{"formula": "antiperovskite Sr3BiN", "case": "substitutional O impurity at the N site", "xc": "r²SCAN+rVV10 with HSE06 band edges", "remark": "Its formation energy is below zero at every Fermi level, so either the crystal takes up this defect in bulk, or a competing phase that would limit it isn't listed", "transition level above valence band (+1/0) [eV]": 0.92, "transition level below conduction band (+1/0) [eV]": 0.01}
{"formula": "W2Ga5", "sg": "No. 127", "case": "(100) facet, top layer Ga, then Ga and Ga", "xc": "DFT (r2SCAN)", "work function [eV]": 5.0}
{"formula": "SrSnO3", "sg": "No. 74", "case": "(101) facet, top layer O, then Sn2O2, from the bulk band edges", "xc": "hybrid DFT (HSE06)", "electron affinity [eV]": 3.2}
{"formula": "rhombohedral Al4C3", "case": "(01-15) facet, top layer Al, then Al and C, from the bulk band edges", "xc": "DFT (r2SCAN)", "ionization energy [eV]": 3.9}
{"formula": "antipovite (Cu5O2(PO4)2)", "case": "(001) facet, top layer 2 O, then Cu", "xc": "DFT (r2SCAN)", "surface energy [J/m2]": 0.5}
{"formula": "Sr4RhTaO8", "sg": "No. 65", "case": "Rh vacancy defect, optimal growth conditions for forming the defect", "xc": "r²SCAN with HSE06 band edges", "remark": "further charges may be stable", "formation energy with Fermi level at valence band top (charge -2) [eV]": 4.52, "formation energy with Fermi level at valence band top (charge -3) [eV]": 5.59}
{"formula": "PaCl4", "sg": "I41/amd", "case": "(100) surface, ending in Cl over PaCl2, from the bulk band edges", "xc": "r²SCAN+rVV10", "electron affinity [eV]": 5.5}
{"formula": "LaY7O12", "sg": "C2/c", "case": "La on Y's site, site 8f at 0.22 0.25 0.72, in the growth that favours it most", "xc": "r²SCAN with HSE06 band edges", "formation energy with Fermi level at valence band top (charge 0) [eV]": 0.18, "formation energy with Fermi level at valence band top (charge -1) [eV]": 5.28, "formation energy with Fermi level at valence band top (charge -2) [eV]": 11.02}
{"formula": "Sr4RuO6", "sg": "R-3c", "case": "(10-11) surface, ending in Sr over O, from the bulk band edges", "xc": "hybrid DFT (HSE06)", "ionization energy [eV]": 3.6}
{"formula": "SrMgAu2Ga", "sg": "No. 119", "case": "(112) facet, top layer Au, then SrMgGa", "xc": "DFT (r2SCAN)", "outer atoms move out from slab middle (Au) [Å]": -0.33}
{"formula": "Ca2MgO3", "sg": "P-3m1", "case": "Ca vacancy", "xc": "r²SCAN with HSE06 band edges", "emission width at 300 K (electron capture at charge -1) [eV]": 0.68}
{"formula": "CrSb(PO4)2", "sg": "No. 11", "case": "(001) facet, top layer O, then P", "xc": "r²SCAN+U", "surface energy [J/m2]": 0.4}
{"formula": "InSb-I", "case": "interstitial Cr, optimal growth conditions for forming the defect", "xc": "r²SCAN+rVV10 with HSE06 band edges", "remark": "further charges may be stable", "formation energy with Fermi level in mid gap [eV]": 1.17}
{"formula": "NaDyNiWO6", "sg": "No. 4", "case": "(100) facet, top layer O, then O, O and Dy", "xc": "r²SCAN+U", "outer atoms move out from slab middle (O) [Å]": -0.13}
{"formula": "BaPd2P2", "sg": "No. 123", "case": "(101) facet, top layer a half layer of Pd, then P", "xc": "DFT (r2SCAN)", "surface energy [J/m2]": 0.9}
{"formula": "AlTaO4", "sg": "No. 60", "case": "substitutional N impurity at the O site, 8d: 0.23, 0.19, 0.08", "xc": "hybrid DFT (HSE06)", "transition level above valence band (+3/+2) [eV]": 0.97, "transition level below conduction band (+3/+2) [eV]": 3.98, "transition level above valence band (0/-1) [eV]": 2.13, "transition level below conduction band (0/-1) [eV]": 2.83}
{"formula": "ordered La3GeTe1.5Se0.5", "sg": "No. 12", "case": "(001) facet, top layer a half layer of Se, then La", "xc": "r²SCAN+rVV10", "outer atoms move out from slab middle (Se) [Å]": -0.13}
{"formula": "Sr2Al6O11", "sg": "No. 58", "case": "substitutional Si impurity at the Al site, Wyckoff site 8h, x = 0.12, y = 0.29, z = 0.21", "xc": "DD-RSH-CAM", "transition level above valence band (+1/-1) [eV]": 7.03, "transition level below conduction band (+1/-1) [eV]": 1.10}
{"formula": "K2ThSeS2", "sg": "No. 12", "case": "substitutional F impurity at the Se site, optimal growth conditions for forming the defect", "xc": "r²SCAN+rVV10 with HSE06 band edges", "remark": "further charges may be stable", "formation energy with Fermi level in mid gap [eV]": -0.12}
{"formula": "Ta5N6", "sg": "No. 193", "case": "vacancy-mediated N self-diffusion, path: the easiest that leads in all three directions", "xc": "r²SCAN on a learned potential's paths", "migration barrier in all three directions [eV]": 5.03}
{"formula": "Ag2ZnSnS4", "sg": "I-42m", "case": "N on S's site", "xc": "DD-RSH-CAM", "transition level above valence band (0/-1) [eV]": 1.01, "transition level below conduction band (0/-1) [eV]": 0.76}
{"formula": "ordered Hg0.25Cd0.75Se", "sg": "No. 215", "case": "(100) facet, top layer Cd (out of HgCd), then 2 Se, from the bulk band edges", "xc": "r²SCAN+rVV10", "ionization energy [eV]": 5.6}
{"formula": "Ba2Ti4O9F2", "sg": "No. 12", "case": "substitutional Cl impurity at the O site, 2a position with (x, y, z) = (0, 0, 0)", "xc": "r²SCAN with HSE06 band edges", "remark": "further charges may be stable", "unpaired electrons (charge +1)": 0.00, "unpaired electrons (charge 0)": 1}
{"formula": "CdSiP2 chalcopyrite", "case": "P vacancy defect", "xc": "r²SCAN with HSE06 band edges", "remark": "further charges may be stable", "transition level above valence band (+3/+1) [eV]": 0.26, "transition level below conduction band (+3/+1) [eV]": 1.76, "transition level above valence band (+1/0) [eV]": 0.83, "transition level below conduction band (+1/0) [eV]": 1.19, "transition level above valence band (0/-1) [eV]": 1.07, "transition level below conduction band (0/-1) [eV]": 0.94}